First-principles data

## Zr2Pd4Pt [C2/m]
DFT (r2SCAN) results
unscreened Drude plasma frequency ħω_p: 3.68 eV
lowest bare plasma energy over all polarisations: 3.29 eV
energy of the lowest plasmon mode: 10.04 eV
absorptance averaged over the solar spectrum in the opaque limit: 48 %
T_vis of a 10 nm film: 24 %
hyperbolic bandwidth: 0.00 eV

## C13H11N3O5 [#4]
r2SCAN+rVV10 results
mean Bader charge on carbon atoms: 0.31 e
mean Bader charge on hydrogen atoms: 0.17 e
mean Bader charge on oxygen atoms: -0.84 e
mean Bader charge on nitrogen atoms: -0.54 e

## TlCu2O4 [#15]
r2SCAN shifted to the HSE06 gap results
computed energy difference ΔE (absorption onset minus band gap): 0.20 eV
direct absorption onset at α = 10 μm⁻¹: 1.82 eV
optical absorption coefficient for vertical transitions at a wavelength of 589 nm: 35 per μm
theoretical maximum power conversion efficiency of a 0.5 μm thick solar cell from direct absorption: 22.7 %

## HfCu5Au6 [Immm]
DFT (r2SCAN) results
imaginary part of the dielectric constant due to interband transitions at 3 eV: 12
imaginary part of the dielectric constant due to interband transitions at 5 eV: 5.4

## CoPt [#63]
DFT (r2SCAN) results
unsigned on-site spin magnetic moment (Co, w/ SOC): 2.20 μ_B
unsigned on-site spin magnetic moment (Pt, w/ SOC): 0.41 μ_B
net spin moment μ_S from a spin-orbit calculation: 2.48 μB per formula unit

## Pd12In3Sb [#123]
DFT (r2SCAN) results
V_zz(Sb): 0.39 ×10²¹ V/m²
EFG asymmetry parameter η at the Sb site: 0.00
magnitude of C_Q(Sb): 5.16 MHz
highest pure quadrupole resonance frequency of antimony: 1.55 MHz

## C16H30CrO4P2 [P-1]
r2SCAN+rVV10 shifted to the HSE06 gap results
static refractive index n(0): 1.78
electronic part of the relative permittivity (ε_el): 3.16
real refractive index (589 nm): 1.83
static electronic birefringence: 0.140
Δn at 589 nm: 0.173
Abbe's number: 21

## LiCu2F5 [#63]
DFT (r2SCAN) results
ΔH_f: -2.12 eV per atom